DFT results

Within HSE06+D3, triclinic C5H6N2O4 (#2) (ε_biax = +3% in the (010) plane) is found to have a cell parameter a of 3.760 Å, a lattice parameter b of 9.688 Å, a c lattice constant of 10.49 Å, a density of 1.569 g/cm3, a ⟨d_NN⟩ of 1.105 Å and a minimum first-shell coordination distance d_min of O of 0.989 Å.